Computed values

When the (Cl(O)–Zr(Al)) defect complex in α-alumina (R-3c) (charge 0, spin 1, about C1 symmetry, nucleus: Al with 6 O at 1.82 to 2.00 Å, 3.72 Å from the atom with the most spin) is calculated with HSE (remark: the ground state is unsure; the isotropic part lacks core polarization), the isotropic ²⁷Al HFCC is 10.7 MHz and the b(²⁷Al) = (A_∥ − A_iso)/2 is 0.57 MHz. When N on O's site near the interface of amorphous SiO2 on amorphous InGaZnO4 (0.8 Å into the amorphous InGaZnO4 from interface 1, at a site bonded to 1 Ga + 1 In + 1 Si, Fermi level at the VBM of amorphous InGaZnO4, against N2 molecules and O2 molecules) is calculated with HISS (remark: one site in one model; not checked against measurements), the defect formation energy in charge state 0 is 4.70 eV and the defect formation energy in charge state -1 is 7.49 eV. We ran PBEsol on r²SCAN geometries on an Au(C) center in tantalum hemicarbide (P-3m1) (remark: not checked against measurements) and found that its Au impurity formation energy, referenced to bulk Au and diamond is 7.94 eV. When CdTe:Br (F-43m, N_Br = 2.3×10²⁰ cm⁻³, 1.56% of Te sites) (neutral dopants in a periodic supercell, lattice constants fixed at the undoped r2SCAN+rVV10 values, without SOC) is calculated with r²SCAN (remark: not checked against measurements), the ratio of free-electron concentration to dopant concentration is 1. When an O atom (bonded to 3 Ga at 1.79 to 1.94 Å) in amorphous In-Ga oxide (In:Ga = 2:1) (defect-free, quenched sample 7) is calculated with r²SCAN (remark: such values missed their lab check; a learned potential made the glass), the ¹⁷O quadrupolar coupling constant C_Q is 5.41 MHz and the quadrupole asymmetry parameter η is 0.25. When R3m-phase InGaZnO4 doped on the Zn site at Ti/(Ti + Zn) = 25 at.% (3.1×10²¹ Ti atoms/cm³) (layered Ga/Zn ordering, periodically repeated neutral impurities of C_s symmetry, r2SCAN lattice of the pure host crystal, spin-orbit coupling not included) is calculated with TASK on r²SCAN geometries (remark: not checked against measurements; another form is close in energy, and other methods may prefer it; dopant states pin the Fermi level, so the carrier count is an estimate), the CBM shift upon doping, with host-core alignment is -0.061 eV, the CBM spectral weight is 97 %, the Ti contribution to the conduction band minimum is 1.1 % and the E_c(minority spin) − E_c(majority spin) is 0.081 eV. We ran ωB97M-V//r²SCAN+rVV10 on the etch step (*O)2SiF(OH) + HF(g) + NH3(g) → (*O)SiF2(OH) + *OH + NH3(g) (HF breaking the Si-O back bond, with NH3 as the proton's relay) on SiO2(0001) (α-quartz) with a surface hydroxyl density of 9.7 nm⁻² in the form of geminal silanols (periodic surface cell, 1.44 nm² in area) (remark: not checked against measurements; a proton is already shared or passed in the adsorbed state) and found that its E_coads of both molecules before reaction (negative if bound) is -1.18 eV. We ran RPBE ΔSCF on r²SCAN+rVV10 geometries on a surface Ta atom (bonded to H and 10 Ta, and to Si of the adsorbate; 0.1 Å above the adsorbate-free surface's top heavy atom; Ta-Ta 2.82 to 3.37 Å, Ta-adsorbate Si 2.84 Å) beside reacted SiH3(NiPr2) (split into C6H14NSi (on Ta) and 3 × H (on Ta)) on clean Ta(110) surface (areal coverage of 0.81 per square nanometer) (remark: its lab check passed, but had no case like this; other products may be lower) and found that its binding energy of the Ta 4f7/2 photoemission line (zero at the Fermi level, calibrated using one measured line) is 22.15 eV and its ΔBE(Ta 4f7/2) vs. the substrate peak is 0.58 eV. We ran r²SCAN+rVV10 on the etch step *AsH + HCl(g) → Cl (on 1 In) + *AsH-H (HCl splitting its H-Cl bond; once the site has reacted with 1 HCl) on clean In0.5Ga0.5As(110) (simulation box with 1.46 nm² in-plane area) (remark: the alloy is an ordered stand-in) and found that its transition-state shift in the cell's outward dipole moment, referenced to the surface before the step is -0.13 e Å and its Δμ_⊥ per cell (initial surface → adsorbed products, outward positive) is -0.23 e Å. We ran HSE on V_O with 2 added H near the a-Al2O3/a-SiO2 interface (a-SiO2 side of interface 1, d = 0.5 Å) (remark: one site in one model; includes a wider rearrangement of the stack; not checked against measurements) and found that its E_bind(2 H) referenced to free atoms, positive for binding, at E_F = midgap of a-Al2O3 is 5.09 eV. When the aqueous oxidation of the Si-Si bond of Si(OH)3-SiH2BH3⁻ (a cluster model of boron-doped silicon) by peracetic acid (3 additional explicit water molecules, 1 M etchant, stepwise oxidation) is calculated with r²SCAN-D4/SMD//B3LYP-D4 (remark: this method missed its lab check; in ωB97M-V/SMD it lies below a neighboring minimum, so is no barrier from that side), the Gibbs free energy change from the isolated reactants to the second transition state (hydrogen transfer) at 25 °C is 66.4 kJ mol⁻¹. We ran r²SCAN+rVV10//rev-vdW-DF2 on SiCl2* → SiCl* + Cl* on the Mo/Si-terminated (110) surface of tetragonal MoSi2 (remark: the same calculation in rev-vdW-DF2 missed its lab check) and found that its intrinsic activation energy of the surface step, from the adsorbed reactant is 0.17 eV and its TS energy vs. gas-phase reactant is -2.75 eV.